Simulation summary

| formula | space group | functional | result |
|---|---|---|---|
| Pt3Zn2Ga | P-3m1, #164 | r²SCAN | Ga 4p orbital occupancy per atom 2.6; normalized first moment of the occupied Ga 4p projected density of states about E_F -4.93 eV |
| NaZn(OH)3·3H2O | P-1, #2 | r²SCAN+rVV10 | Zn 3d orbital occupancy per atom 9.9; VBM-referenced center of mass of the occupied Zn 3d partial DOS -3.61 eV; O 2p orbital occupancy per atom 5.1; VBM-referenced center of mass of the occupied O 2p partial DOS -2.88 eV; H 1s orbital occupancy per atom 0.3; VBM-referenced center of mass of the occupied H 1s partial DOS -6.16 eV |
| Ru7B3 | P63mc, #186 | r²SCAN | Ru 4d orbital occupancy per atom 7.1; normalized first moment of the occupied Ru 4d projected density of states about E_F -3.38 eV; B 2p orbital occupancy per atom 2.4; normalized first moment of the occupied B 2p projected density of states about E_F -4.94 eV |
| C12H12Br2CdN4O6 | Fdd2 | r²SCAN+rVV10 | N 2p orbital occupancy per atom 2.1; VBM-referenced center of mass of the occupied N 2p partial DOS -7.33 eV; H 1s orbital occupancy per atom 0.7; VBM-referenced center of mass of the occupied H 1s partial DOS -5.49 eV; Br 4p orbital occupancy per atom 5.6; VBM-referenced center of mass of the occupied Br 4p partial DOS -1.18 eV |
| Sc2Ru2Al | Immm, #71 | r²SCAN | Sc 3d orbital occupancy per atom 1.7; normalized first moment of the occupied Sc 3d projected density of states about E_F -2.04 eV; Ru 4d orbital occupancy per atom 7.6; normalized first moment of the occupied Ru 4d projected density of states about E_F -2.15 eV; Al 3p orbital occupancy per atom 2.2; normalized first moment of the occupied Al 3p projected density of states about E_F -2.95 eV |
| AgCd2CoF8 | Cmmm, #65 | r²SCAN+U | Ag 4d orbital occupancy per atom 9.5; normalized first moment of the occupied Ag 4d projected density of states about E_F -2.29 eV; Cd 4d orbital occupancy per atom 9.9; normalized first moment of the occupied Cd 4d projected density of states about E_F -6.68 eV; Co 3d orbital occupancy per atom 6.9; normalized first moment of the occupied Co 3d projected density of states about E_F -3.55 eV |
| V3O2F6 | P-1 | r²SCAN+U | V 3d orbital occupancy per atom 2.9; VBM-referenced center of mass of the occupied V 3d partial DOS -2.90 eV; O 2p orbital occupancy per atom 4.8; VBM-referenced center of mass of the occupied O 2p partial DOS -3.86 eV; F 2p orbital occupancy per atom 5.6; VBM-referenced center of mass of the occupied F 2p partial DOS -5.36 eV |
| TaNbWRu | F-43m, #216 | r²SCAN | Ta 5d orbital occupancy per atom 3.8; normalized first moment of the occupied Ta 5d projected density of states about E_F -3.04 eV; Nb 4d orbital occupancy per atom 4.1; normalized first moment of the occupied Nb 4d projected density of states about E_F -3.08 eV; W 5d orbital occupancy per atom 5.1; normalized first moment of the occupied W 5d projected density of states about E_F -2.50 eV |
| Zr6GaSb2 | P-62m, #189 | r²SCAN | Zr 4d orbital occupancy per atom 3.1; normalized first moment of the occupied Zr 4d projected density of states about E_F -1.62 eV; Ga 4s orbital occupancy per atom 1.1; normalized first moment of the occupied Ga 4s projected density of states about E_F -6.77 eV; Ga 4p orbital occupancy per atom 2.5; normalized first moment of the occupied Ga 4p projected density of states about E_F -2.07 eV |
| La2Cu2In | Pbam, #55 | r²SCAN | In 5s orbital occupancy per atom 1.2; normalized first moment of the occupied In 5s projected density of states about E_F -5.36 eV; In 5p orbital occupancy per atom 2.2; normalized first moment of the occupied In 5p projected density of states about E_F -1.55 eV |
| YScMg4 | F-43m, #216 | r²SCAN | Y 4d orbital occupancy per atom 2.5; normalized first moment of the occupied Y 4d projected density of states about E_F -1.17 eV; Sc 3d orbital occupancy per atom 1.9; normalized first moment of the occupied Sc 3d projected density of states about E_F -0.81 eV |
| KYP2O7 | Cmcm, #63 | r²SCAN | K 3p orbital occupancy per atom 6.0; VBM-referenced center of mass of the occupied K 3p partial DOS -11.48 eV; Y 4d orbital occupancy per atom 1.1; VBM-referenced center of mass of the occupied Y 4d partial DOS -3.29 eV; P 3p orbital occupancy per atom 1.1; VBM-referenced center of mass of the occupied P 3p partial DOS -4.88 eV |
| Ag2ZrTe3 | C2/m, #12 | r²SCAN+rVV10 | Te 5p orbital occupancy per atom 4.5; VBM-referenced center of mass of the occupied Te 5p partial DOS -2.71 eV |
| C8H9BrO2 | Pnma, #62 | r²SCAN+rVV10 | C 2p orbital occupancy per atom 2.7; VBM-referenced center of mass of the occupied C 2p partial DOS -5.39 eV; H 1s orbital occupancy per atom 0.6; VBM-referenced center of mass of the occupied H 1s partial DOS -5.74 eV; O 2p orbital occupancy per atom 4.1; VBM-referenced center of mass of the occupied O 2p partial DOS -4.87 eV |
| Ti4Ni2P3 | Amm2 | r²SCAN | Ti 3d orbital occupancy per atom 3.1; normalized first moment of the occupied Ti 3d projected density of states about E_F -2.20 eV; Ni 3d orbital occupancy per atom 8.9; normalized first moment of the occupied Ni 3d projected density of states about E_F -2.58 eV; P 3p orbital occupancy per atom 3.9; normalized first moment of the occupied P 3p projected density of states about E_F -4.91 eV |
| BiScS2 | P3m1, #156 | r²SCAN+rVV10 | Bi 6s orbital occupancy per atom 1.9; normalized first moment of the occupied Bi 6s projected density of states about E_F -10.97 eV; Bi 6p orbital occupancy per atom 2.7; normalized first moment of the occupied Bi 6p projected density of states about E_F -2.98 eV; Sc 3d orbital occupancy per atom 1.6; S 3p orbital occupancy per atom 4.8 |